DFT results

reaction MoH2Cp2* → MoH2(cyclo[CCHCHCHCH])(Cp)* + H* on Mo(110) precovered with 4.6 H per nm², 1.75 nm² surface supercell / harmonic transition-state theory on rev-vdW-DF2 (remark: this method missed its lab check on clean surfaces' barriers; an adsorbate's ring lies on the surface, and has nearly left its metal; may be too fast, as any rise to the separated fragments isn't counted) / log10 of the forward rate constant in s⁻¹ (200 °C) 4.7 / log10 of the forward rate constant in s⁻¹ (300 °C) 6.2 / log10 of the forward rate constant in s⁻¹ (400 °C) 7.2
decomposition of chemisorbed or physisorbed SiCl2F2 to surface-bound SiClF2 and Cl on Co/Si-terminated CoSi2(110) / harmonic transition-state theory on RPBE//rev-vdW-DF2 (remark: the reactant is unbound in this method, so this means little) / log10 of the forward rate constant in s⁻¹ (200 °C) 2.4 / log10 of the forward rate constant in s⁻¹ (300 °C) 4.1 / log10 of the forward rate constant in s⁻¹ (400 °C) 5.2
reaction Ru(CH2CHCH2)2(cod)* + O* → Ru(CH2CHCH2)(CH2CHCH)(cod)* + OH* on Ru(0001) precovered with 7.5 O per nm², 1.59 nm² cell, cod: 1,5-cyclooctadiene / harmonic transition-state theory on optB88-vdW//rev-vdW-DF2 (remark: the same calculation in rev-vdW-DF2 missed its lab check on clean surfaces' barriers; may be too fast, as any rise to the separated fragments isn't counted) / log10 of the forward rate constant in s⁻¹ (200 °C, per site at unit coverages) -0.9 / log10 of the forward rate constant in s⁻¹ (300 °C, per site at unit coverages) 1.4 / log10 of the forward rate constant in s⁻¹ (400 °C, per site at unit coverages) 3.1
step CHCHCHCHC* → CHCHCHC* + CH* on the (001) surface of η2-CuAl (b < c < a) with Al/Cu termination / harmonic transition-state theory on rev-vdW-DF2 (remark: this method missed its lab check on barriers) / log10 of the forward rate constant in s⁻¹ (200 °C) -2.2 / log10 of the forward rate constant in s⁻¹ (300 °C) 0.4 / log10 of the forward rate constant in s⁻¹ (400 °C) 2.3 / log10 of the backward rate constant in s⁻¹ (300 °C, per site at unit coverages) 3.3
the reaction CH3CH2CHC* → CH3CHCHC* + H* on Rh(100) / harmonic transition-state theory on r2SCAN+rVV10//rev-vdW-DF2 (remark: the same calculation in rev-vdW-DF2 missed its lab check on barriers) / log10 of the forward rate constant in s⁻¹ (200 °C) 9.5 / log10 of the forward rate constant in s⁻¹ (300 °C) 10.1 / log10 of the forward rate constant in s⁻¹ (400 °C) 10.5 / log10 of the backward rate constant in s⁻¹ (300 °C, per site at unit coverages) 6.5
step Ir(acac)3* → Ir(CH3C(O)CC(CH3)O)(acac)2* + H* on an Ir(211) slab carrying 5.5 preadsorbed H per nm², 1.82 nm² cell, acac: acetylacetonate / harmonic transition-state theory on r2SCAN+rVV10//rev-vdW-DF2 (remark: the same calculation in rev-vdW-DF2 missed its lab check on clean surfaces' barriers; may be too fast, as any rise to the separated fragments isn't counted) / log10 of the forward rate constant in s⁻¹ (200 °C) 4.5 / log10 of the forward rate constant in s⁻¹ (300 °C) 6.0 / log10 of the forward rate constant in s⁻¹ (400 °C) 7.2
reaction Ni(acac)2* + H* → Ni(acac)* + Hacac* on Al-terminated NiAl(100), Hacac: acetylacetone (enol), acac: acetylacetonate / harmonic transition-state theory on optB88-vdW//rev-vdW-DF2 (remark: the same calculation in rev-vdW-DF2 missed its lab check on barriers; the path may rise further; an H atom lies under the surface at this top, so a lower path may exist; the barrier may be far too high, as the path may not begin at the reactant's lowest pose; only an estimate, as no saddle converged) / log10 of the forward rate constant in s⁻¹ (200 °C, per site at unit coverages) -16.1 / log10 of the forward rate constant in s⁻¹ (300 °C, per site at unit coverages) -11.0 / log10 of the forward rate constant in s⁻¹ (400 °C, per site at unit coverages) -7.3 / log10 of the backward rate constant in s⁻¹ (300 °C, per site at unit coverages) -9.0
reaction Hf(NH)I* + H* → Hf(NH)* + HI* on the Hf/N-terminated HfN(100) surface / harmonic transition-state theory on rev-vdW-DF2 (remark: this method missed its lab check on barriers; freeing the products takes more than this barrier; probably too high; only an estimate, as no saddle converged; a reactant or product has no intact minimum) / log10 of the forward rate constant in s⁻¹ (200 °C, per site at unit coverages) -19.7 / log10 of the forward rate constant in s⁻¹ (300 °C, per site at unit coverages) -13.7 / log10 of the forward rate constant in s⁻¹ (400 °C, per site at unit coverages) -9.5
reaction AlH(EtCp)* → AlH* + (EtCp)* on Al-terminated Ni2Al3(10-11) / harmonic transition-state theory on RPBE//rev-vdW-DF2 / log10 of the forward rate constant in s⁻¹ (200 °C) 6.2 / log10 of the forward rate constant in s⁻¹ (300 °C) 7.3 / log10 of the forward rate constant in s⁻¹ (400 °C) 8.1 / log10 of the backward rate constant in s⁻¹ (300 °C, per site at unit coverages) 4.6
SiH4* dissociation to SiH3* + H* over Si-precovered, Si-terminated Mo3Si(110) (8.9 adatoms/nm²), 1.35 nm² surface supercell / harmonic transition-state theory on rev-vdW-DF2 (remark: this method missed its lab check on clean surfaces' barriers) / log10 of the forward rate constant in s⁻¹ (200 °C) 6.5 / log10 of the forward rate constant in s⁻¹ (300 °C) 7.2 / log10 of the forward rate constant in s⁻¹ (400 °C) 7.8 / log10 of the backward rate constant in s⁻¹ (300 °C, per site at unit coverages) 1.1 / log10 of the reaction probability per collision from the gas (300 °C) -4.1
breakdown of CH3C(C)CH already adsorbed on Al/Ru-terminated RuAl(110) into CH3CC* and CH* / harmonic transition-state theory on rev-vdW-DF2 (remark: this method missed its lab check on barriers) / log10 of the forward rate constant in s⁻¹ (200 °C) 5.6 / log10 of the forward rate constant in s⁻¹ (300 °C) 7.0 / log10 of the forward rate constant in s⁻¹ (400 °C) 7.9 / log10 of the backward rate constant in s⁻¹ (300 °C, per site at unit coverages) 3.0
reaction Ni(CH2CHCH2)(Cp)* → Ni(cyclo[CCHCHCHCH])(CH2CHCH2)* + H* on Ni/Si-terminated NiSi(111) precovered with 2.6 H per nm², 1.16 nm² surface supercell / harmonic transition-state theory on optB88-vdW//rev-vdW-DF2 (remark: the same calculation in rev-vdW-DF2 missed its lab check on clean surfaces' barriers; the layer rearranges into a higher form than its reference, and a lower one may exist; may be too fast, as any rise to the separated fragments isn't counted) / log10 of the forward rate constant in s⁻¹ (200 °C) 4.4 / log10 of the forward rate constant in s⁻¹ (300 °C) 6.0 / log10 of the forward rate constant in s⁻¹ (400 °C) 7.2
surface step Cu(CH3CH(CH2)CH3)_ads → Cu_ads + CH3CH(CH2)CH3_ads on Al/Cu-terminated θ-CuAl2(101) / harmonic transition-state theory on optB88-vdW//rev-vdW-DF2 (remark: the same calculation in rev-vdW-DF2 missed its lab check on barriers; a bond is so stretched that an adsorbate may be little more than its pieces; the surface itself rearranges; only an estimate, as no saddle converged) / log10 of the forward rate constant in s⁻¹ (200 °C) 13.0 / log10 of the forward rate constant in s⁻¹ (300 °C) 12.9 / log10 of the forward rate constant in s⁻¹ (400 °C) 12.8
splitting of adsorbed C2H5 into adsorbed C2H4 and one hydrogen adatom on the silicon-terminated (210) face of HfSi (axis lengths b < c < a) / harmonic transition-state theory on r2SCAN+rVV10//rev-vdW-DF2 (remark: the same calculation in rev-vdW-DF2 missed its lab check on barriers) / log10 of the forward rate constant in s⁻¹ (200 °C) 9.3 / log10 of the forward rate constant in s⁻¹ (300 °C) 10.0 / log10 of the forward rate constant in s⁻¹ (400 °C) 10.5 / log10 of the backward rate constant in s⁻¹ (300 °C, per site at unit coverages) 10.0
dissociation of adsorbed Co(CO)3(NO) into adsorbed Co(CO)3 and NO on the Al/Co-terminated CoAl(110) surface bearing 4.4 CH3 per nm², 0.91 nm² surface supercell / harmonic transition-state theory on r2SCAN+rVV10//rev-vdW-DF2 (remark: the same calculation in rev-vdW-DF2 missed its lab check on clean surfaces' barriers; the layer rearranges into a higher form than its reference, and a lower one may exist; the barrier may be too high, as the path starts above the reactants' lowest state; the saddle has no imaginary mode on a rigid slab; the energy of spin polarization is rev-vdW-DF2's; the slab's lower magnetic state isn't used; may be too fast, as any rise to the separated fragments isn't counted) / log10 of the forward rate constant in s⁻¹ (200 °C) 4.2 / log10 of the forward rate constant in s⁻¹ (300 °C) 5.8 / log10 of the forward rate constant in s⁻¹ (400 °C) 6.8
reaction Ti(N(CH3)2)2Cl2* → Ti(CH3NCH2)(N(CH3)2)Cl2* + H* on Si-terminated C54-TiSi2(111) precovered with 8.8 Si per nm², 1.36 nm² surface supercell / harmonic transition-state theory on RPBE//rev-vdW-DF2 (remark: may be too fast, as any rise to the separated fragments isn't counted; the reactant is unbound in this method, so this means little) / log10 of the forward rate constant in s⁻¹ (200 °C) 7.6 / log10 of the forward rate constant in s⁻¹ (300 °C) 8.7 / log10 of the forward rate constant in s⁻¹ (400 °C) 9.4